{"compound": "NaLiZnSnSe4", "space_group": "No. 7", "method": "DFT-PBEsol", "polycrystalline transverse sound velocity [km s⁻¹]": 1.565, "elastic Debye temperature θ_D [K]": 175.5}